Crystal	Symmetry	Functional	Remark	Result
triclinic Bi₄O₁₁Ta₂	P1̄	DFT-r2SCAN	-	mean Bader charge (Bi) 1.98 e; mean Bader charge (Ta) 3.04 e; mean Bader charge (O) -1.27 e
AgGa2	I4/mcm	DFT-r2SCAN	-	resistivity times mean free path along worst axis 10.2 ×10⁻¹⁶ Ω m²
monoclinic O₄PSm	-	DFT-HSE06	4f levels left out	theoretical least direct gap 7.64 eV
ZnAs	Cm	DFT-r2SCAN	-	nearest neighbours (Zn–As) 2.41 Å
orthorhombic C₂MnY₂	Pnma	DFT-r2SCAN	-	largest spin moment within a sphere 1.11 μB
C21H15NS2	P-1	r²SCAN+rVV10	-	mean electron mass 6.00 electron masses
rhombohedral C₂₁H₁₅BiO₆	R3	r²SCAN+rVV10 shifted to the HSE06 gap	-	refractive index at long wavelengths 1.86; electronic permittivity 3.47; refractive index at 589 nm 1.92; birefringence at long wavelengths 0.188; birefringence at 589 nm 0.211; Abbe number 20
orthorhombic FInO	Fddd	DFT-r2SCAN	-	elastic constant (C44) 81.7 GPa; elastic constant (C55) 45.7 GPa; elastic constant (C66) 76.4 GPa
tetragonal BMg₂Pt₆	P4/mmm	DFT-r2SCAN	-	absorption of a small sphere in water (400 to 700 nm) 15 μm²/μm³; absorption of a small sphere in water (700 to 1350 nm) 2.5 μm²/μm³
monoclinic NiRbRhS₃	P2₁/m	DFT-r2SCAN	-	electrons per atom (filled shells, Rb 4p) 6.0; band centre from the valence band top (filled shells, Rb 4p) -11.58 eV; electrons per atom (filled shells, Ni 3d) 8.6; band centre from the valence band top (filled shells, Ni 3d) -2.55 eV; electrons per atom (filled shells, Rh 4d) 7.8; band centre from the valence band top (filled shells, Rh 4d) -3.04 eV
orthorhombic Ge₄MoTi	Cmmm	DFT-r2SCAN	-	field gradient Vzz (Ti) -0.58 ×10²¹ V/m²; field gradient's asymmetry (Ti) 0.11; quadrupole coupling size (Ti) 3.49 MHz; highest NQR line (Ti) 0.747 MHz; field gradient Vzz (Mo) 1.47 ×10²¹ V/m²; field gradient's asymmetry (Mo) 0.46
trigonal ClH₂Na₃	P3̄m1	DFT-r2SCAN	-	field gradient Vzz (H) -0.023 ×10²¹ V/m²; field gradient's asymmetry (H) 0.00; quadrupole coupling size (H) 0.0016 MHz; highest NQR line (H) 0.0012 MHz; field gradient Vzz (Cl) 3.66 ×10²¹ V/m²; field gradient's asymmetry (Cl) 0.00